crystal & symmetry & case & method & result \\
\hline
Rb2NbSeCl5 & I4mm & substitutional Mo impurity at the Nb site (Mo_Nb), on 1 of 4 sublattice sites & r2SCAN meta-GGA & cell parameter a 7.181 Å; lattice parameter c 10.12 Å; ⟨d⟩ from the doped site to its 6 NNs 2.410 Å; ΔV_atom/V_atom -0.776 % \\
Sb2SeTe2 & P2/m & isolated sheet, layer number N = 1 & DFT-LDA & E_vac − E_CBM 4.84 eV \\